First-principles data

[transition-state theory on r2SCAN+rVV10] amorphous SiO2 with 4.1 OH per nm², Mo(C6H6)2 adsorbed, 1.45 nm² cell (remark: not checked against measurements; a structure isn't fully relaxed; one patch of a glass that a learned potential made; the slab has a lower form): Arrhenius activation energy of molecular desorption at 250 °C = 0.93 eV, log10(A_des / s⁻¹) for molecular desorption at 250 °C = 16.7, log10 k_des (k_des in s⁻¹) for desorption of the intact molecule at 150 °C = 5.6, log10 k_des (k_des in s⁻¹) for desorption of the intact molecule at 250 °C = 7.7, log10 k_des (k_des in s⁻¹) for desorption of the intact molecule at 350 °C = 9.2, log10 k_des (k_des in s⁻¹) for desorption of the intact molecule at 450 °C = 10.2